Calculated properties

AgZnPS4 (I-4, #82), substitutional arsenic on the phosphorus site, 1-in-5 replacement by r²SCAN -> lattice constant a 5.791 Å, lattice constant c 9.327 Å, mean distance from the doped site to its 4 nearest neighbours 2.181 Å, change in volume per atom 0.821 %
Ti3TaNb3C7 (R3m, #160), substitutional nitrogen on the carbon site (site 5 of 7), doped with 14.3% nitrogen by r²SCAN -> lattice constant a 3.116 Å, lattice constant c 53.45 Å, mean distance from the doped site to its 6 nearest neighbours 2.220 Å, change in volume per atom -0.702 %
tetragonal SrTiO3 (I4/mcm), Au substituting for Ti, 1 in 8 by r²SCAN -> lattice constant a 5.545 Å, lattice constant c 7.855 Å, mean distance from the doped site to its 6 nearest neighbours 2.043 Å, change in volume per atom 1.347 %
Mo2OsTe4 (P-1, #2) by HSE06 -> lattice constant a 7.084 Å, lattice constant b 7.085 Å, lattice constant c 7.186 Å, density 8.281 g/cm³, mean distance to the nearest neighbour 2.663 Å, mean distance from Mo to its 9 nearest neighbours 2.728 Å
CdSn4Se5 (I4/m) by r²SCAN -> lattice constant a 9.425 Å, lattice constant c 5.994 Å, density 6.126 g/cm³, mean distance to the nearest neighbour 2.878 Å, shortest distance between two atoms 2.849 Å
AgInSe2 (R-3m, #166), substitutional cadmium on the silver site, 1-in-7 replacement by r²SCAN -> lattice constant a 3.976 Å, lattice constant c 19.87 Å, mean distance from the doped site to its 6 nearest neighbours 2.849 Å, change in volume per atom 0.496 %
RuIn2 (P4/mmm, #123) by r²SCAN -> lattice constant a 4.554 Å, lattice constant c 3.045 Å
Mg6LaIn2 (P4/mmm, #123) by r²SCAN -> lattice constant a 4.608 Å, lattice constant c 10.53 Å
La2Zn4SnGe3 (C222), Al substituting for Ge (4-fold site), 1 in 9 by PBEsol -> lattice constant a 6.228 Å, lattice constant b 6.195 Å, lattice constant c 10.39 Å, mean distance from the doped site to its 4 nearest neighbours 2.599 Å, change in volume per atom -0.577 %
K2InBiBr6 (R3, #146), substitutional zinc on the indium site, 1-in-4 replacement by r²SCAN -> lattice constant a 7.982 Å, lattice constant c 20.39 Å, mean distance from the doped site to its 6 nearest neighbours 2.860 Å, change in volume per atom -4.085 %
Y10Ga3As3 (P-62m, #189) by r²SCAN -> lattice constant a 8.496 Å, lattice constant c 6.442 Å
Y7Au2Te2 (Imm2, #44) by r²SCAN -> lattice constant a 4.063 Å, lattice constant b 15.62 Å, lattice constant c 9.778 Å